Calculated properties

When La$_2$AlO$_2$ in I4/mmm, No. 139 is calculated with MACE-MPA-0 (machine-learned potential), the lowest optical phonon at the zone centre (negative if imaginary) is 48.62 cm⁻¹.
When BaMgAg$_2$Au$_3$ in C2, No. 5 is calculated with N12, the density of states within about 0.2 eV of the Fermi level is 0.348 states/eV per atom.
We ran rVV10 on CH$_4$N$_2$Se in Pmc2$_1$, No. 26 (sheared by +3.6% between the [100] and [001] axes) and found that its energy relative to the unstrained cell is 0.075 meV/atom and its shear stress is 0.035 GPa.
When Al$_5$PAs$_3$Sb in Imm2, No. 44 is calculated with hybrid DFT (HSE06) (remark: doubtful), the hole mass (harmonic mean over directions) is 0.290 m_e.